Simulation summary

formula & case & theory & remark & result \\
\hline
clean W(110) & Si atom (bonded to H, and to 3 W of the surface) of intact adsorbed SiH4, coverage 0.88 per nm² & RPBE ΔSCF on r2SCAN+rVV10 geometries & not checked against measurements; partly dissociated, with a bond stretched by over 18%; at best metastable, as a reacted form is lower & E_B(Si 2p3/2) + Φ(adsorbate-free surface) − E_B(Si 2p3/2 of Si bonded to 4 H in gas-phase SiH4) -2.21 eV \\
bare bixbyite In2O3(111) & Si atom (in H2ISi; bonded to 2 H and I, and to O of the surface) of reacted SiH2I2 (split into H2ISi (on O) and I (on In)), coverage 0.56 per nm² & HSE06 ΔSCF on r2SCAN+rVV10 geometries & not checked against measurements; other products may be lower & chemical shift of the silicon 2p3/2 binding energy relative to Si with 2 H and 2 I neighbours in SiH2I2 vapour -0.57 eV \\
bare a-Al2O3 & Si atom (in C4H12NSi; bonded to N and 2 C, and to O of the surface) of reacted SiMe3(NMe2) (split into C4H12NSi (on Al and O) and CH3 (on Al)), coverage 0.90 per nm² & PBEsol ΔSCF on r2SCAN+rVV10 geometries & not checked against measurements; one small patch, and a learned potential made the glass; other products may be lower & Si 2p3/2 core-level shift relative to Si bonded to N and 3 C in gas-phase SiMe3(NMe2) 1.42 eV \\
adsorbate-free β-Si3N4(0001) & Si atom (bonded to 3 C and N; Si-C 1.86 to 1.88 Å, Si-N 1.88 Å) of intact adsorbed SiMe3(NHSiMe3), coverage 0.67 per nm² & PBEsol ΔSCF on r2SCAN+rVV10 geometries & not checked against measurements; the surface is metastable, as it has a lower form; at best metastable, as a reacted form is lower & core-level Si 2p3/2 binding-energy shift relative to Si bonded to N and 3 C in gaseous SiMe3(NHSiMe3) 0.97 eV \\
amorphous SiO2 with 4.1 OH per nm² & Si atom (in C2H5OSi; bonded to O, and to 3 O of the surface) of the adsorbed product of the step O-H* + (O)2Si(OEt)2* → (O)3Si(OEt)* + EtOH (earlier: Si(OEt)4 binds at O-H and loses OEt as EtOH, then the grafted group loses OEt as EtOH to another O-H), coverage 0.69 per nm² & PBEsol ΔSCF on r2SCAN+rVV10 geometries & not checked against measurements; one small patch, and a learned potential made the glass; the surface is metastable, as it has a lower form; the product may have lower forms & core-level Si 2p3/2 binding-energy shift (relative to Si bonded to 4 O in gaseous Si(OEt)4) 1.18 eV \\
clean Cu(111) & Si atom (bonded to 3 O and C) of intact adsorbed SiPh(OMe)3, coverage 0.67 per nm² & RPBE ΔSCF on r2SCAN+rVV10 geometries & not checked against measurements & core-level Si 2p3/2 binding-energy shift (relative to Si bonded to 3 O and C in gaseous SiPh(OMe)3, after adding the adsorbate-free surface's work function) -0.04 eV \\
hydroxylated wurtzite ZnO(0001), with 5.6 bridging OH per nm² & Si atom (bonded to 4 F, and to O of the surface) of intact adsorbed SiF4, coverage 0.92 per nm² & PBEsol ΔSCF on r2SCAN+rVV10 geometries & not checked against measurements; the slab has an unscreened polarization field; a bond of the surface opens & Si 2p3/2 XPS peak shift in binding energy, referenced to Si with 4 bonded F neighbours in SiF4 vapour -4.70 eV \\
clean (001) face of HfO2 in the monoclinic phase & Si atom (bonded to 4 H, and to O and Hf of the surface) of intact adsorbed SiH4, coverage 0.95 per nm² & HSE06 ΔSCF on r2SCAN+rVV10 geometries & not checked against measurements; the surface is metastable, as it has a lower form; at best metastable, as a reacted form is lower; a bond of the surface opens & Si 2p3/2 XPS peak shift in binding energy, referenced to Si with 4 bonded H neighbours in SiH4 vapour 0.29 eV \\
bare In0.5Ga0.5As (110) substrate & Si atom (in Cl5Si2; bonded to 2 Cl and Si, and to As of the surface) of reacted Si2Cl6 (split into Cl5Si2 (on As) and Cl (on Ga)), coverage 0.69 per nm² & PBEsol ΔSCF on r2SCAN+rVV10 geometries & not checked against measurements; the alloy is an ordered stand-in; other products may be lower & chemical shift ΔE_b of the silicon 2p3/2 binding energy relative to silicon bonded to 3 chlorine atoms and to silicon in Si2Cl6 vapour -2.33 eV \\
TaN(100) (cubic, clean, distorted) & Si atom (bonded to H and 3 Cl, and to Ta of the surface) of intact adsorbed SiHCl3, coverage 0.65 per nm² & PBEsol ΔSCF on r2SCAN+rVV10 geometries & not checked against measurements; the thin slab distorts; the surface is metastable, as it has a lower form; partly dissociated, with a bond stretched by over 18%; the slab is probably too thin, so it may be 0.4 eV off; at best metastable, as a reacted form is lower & vacuum-referenced Si 2p3/2 BE shift (WF of the adsorbate-free surface added) from Si coordinated to H and 3 Cl in SiHCl3 vapor -4.64 eV \\